Computed values

With r2SCAN+D3(BJ), we obtain for lithium monouranate (Cmmm) (remark: without LO-TO splitting) an ω_max(Γ) of 718 cm^-1.